We ran HSE06 on Pt2Pd [I4/mmm] and found that its density of states within about 0.4 eV of the Fermi energy is 1.147 states/eV per atom. When the W_Ti defect in TiRh2Sn [I4/mmm] (1 in every 8 substituted) is calculated with LDA, the density of states within about 0.4 eV of the Fermi energy is 0.665 states/eV per atom.